{"compound": "β-Ga2O3", "space_group": "C2/m", "system": "F on O's site next to interstitial O", "method": "PBE0", "remark": "the host may rearrange around F_O–O_i(+2)", "binding energy (positive if they attract) (F_O(+1) + O_i(+1) → F_O–O_i(+2)) [eV]": -0.18}